Simulation summary

crystal & space group & functional & bulk modulus [GPa] \\
\hline
Sc4As2TeSe & P2/m & r²SCAN & 82 \\
Mg2Pd3Ag & Cmmm & r²SCAN & 118 \\
Sc$_{5}$Bi$_{4}$Se & I4/mmm & r2SCAN+rVV10 & 69 \\
Mg$_{2}$NbRh$_{4}$In & P4/mmm & r²SCAN & 171 \\
BiCoVO5 & P-1 & r2SCAN+U & 61 \\
C7H4AgBrO3 & P21/c & r2SCAN+rVV10 & 20 \\
CsHo$_{2}$Ag$_{3}$Te$_{5}$ & Cmcm & r2SCAN+rVV10 & 39 \\
Hf$_{3}$Co$_{2}$Cu$_{3}$ & P$\bar{6}$2m & r²SCAN & 142 \\
KCo$_{2}$As$_{2}$ & I4/mmm & r²SCAN & 54 \\
MgZrZnAl & Pmmm & r²SCAN & 89 \\
VNi$_{2}$Al$_{5}$ & I4/mmm & r²SCAN & 146 \\
MgZn$_{2}$Cr$_{3}$O$_{8}$ & R$\bar{3}$m & r2SCAN+U & 189 \\
BaSn$_{6}$Bi$_{2}$ & C2/m & r2SCAN+rVV10 & 34 \\
Ba$_{2}$LaO$_{3}$ & Immm & r²SCAN & 88 \\
Ca2Ir4Ga3Ge & P-4m2 & r²SCAN & 134 \\
Cr$_{3}$NiRh$_{12}$ & P4/mmm & r²SCAN & 241 \\
MgNi2Ga & Fm-3m & r²SCAN & 138 \\
Mg$_{3}$MnO$_{2}$(BO$_{3}$)$_{2}$ & C2/m & r2SCAN+U & 156 \\
SrMgIr$_{2}$Ga$_{2}$ & P$\bar{3}$m1 & r²SCAN & 88 \\
La2H4Se & R-3m & r²SCAN & 72 \\
NbWCr$_{4}$ & F$\bar{4}$3m & r²SCAN & 266 \\
monoclinic AlNbO$_{4}$ & C2/m & r²SCAN & 193 \\
Cs3CdCl5 & I4/mcm & r2SCAN+rVV10 & 16 \\
Sr$_{3}$P$_{2}$O$_{2}$S$_{6}$ & P$\bar{3}$m1 & r²SCAN & 40 \\
Y$_{8}$AsTe$_{3}$S$_{3}$ & R$\bar{3}$m & r2SCAN+rVV10 & 73 \\
Na$_{2}$ZrMo$_{3}$O$_{12}$ & C2/c & r²SCAN & 55 \\
Co$_{3}$Ni & C2/m & r²SCAN & 218 \\
ZrPt$_{5}$As & P4/mmm & r²SCAN & 203 \\
Pd$_{2}$AuGa & P4/mmm & r²SCAN & 165 \\
C$_{4}$H$_{9}$NO$_{4}$S & Pc & r2SCAN+rVV10 & 17 \\
YCrS$_{3}$ & Pnma & r²SCAN & 91 \\
Zr$_{5}$Ge$_{4}$ & P6$_{3}$/mcm & r²SCAN & 130 \\